DFT results

1. TiRu2Si (space group Fm-3m), (110) surface, 18.9 Å film: PET-MAD-S 1.6 (machine-learned potential) specific surface energy 2.73 J/m^2
2. CrRu$_6$Pd$_2$ (space group Immm, no. 71): MACE-MPA-0 (machine-learned potential) ΔE$_f$ 0.11 eV atom⁻¹
3. theta-Al2Cu (space group I4/mcm), Ti substituting for Cu, 12.5% Ti: PBEsol mean density of states in a window of roughly ±0.4 eV centred on E$_F$ 0.393 states/eV per atom
4. Al$_3$P$_2$As (space group Pm, no. 6): rev-vdW-DF2 calculated largest E$_g$ near the Fermi energy 1.354 eV, calculated gap between the highest occupied and lowest unoccupied levels 1.354 eV
5. Sc$_4$FeRh$_3$ (space group I4/mmm, no. 139), neutral antisite Sc on the Rh sublattice (ScRh) (site 2 of 2), 32-atom host supercell: HISS (remark: doubtful: the average over energy may be far from the value at the Fermi level itself, and can even change the other way) mean density of states in a window of roughly ±0.4 eV centred on E$_F$ 0.301 states/eV per atom
6. TaNb$_7$As$_3$P$_5$ (space group C2, no. 5), neutral antisite Nb on the As sublattice (NbAs) (next to 6 Nb), 32-atom host supercell: r2SCAN+D3(BJ)-ATM calculated gap between the highest occupied and lowest unoccupied levels 0.000 eV
7. HfAg$_4$Zn$_5$ (space group P4/mmm, no. 123): PBEsol lowest zone-center optical phonon frequency (negative if imaginary) 49.80 cm^-1
8. Pb$_2$SSe (space group Pm, no. 6), N substituting for S (NS) (site 2 of 3), on 1 of 6 sublattice sites: r²SCAN (remark: doubtful: it includes the strain energy of another functional's geometry) energy of substitution 3.68 eV